orthorhombic Li5Sb4 (#71)
functional: r²SCAN+rVV10, for the best-conducting or the mean polarisation
first plasmon energy E_p (best-conducting or mean polarisation): 14.29 eV

ThHf2W2Al18 (Fd-3m)
functional: r²SCAN, for the best-conducting or the mean polarisation
remark: above a zero of ε1 at 0.93 eV that is too damped to count
first plasmon energy E_p (best-conducting or mean polarisation): 17.02 eV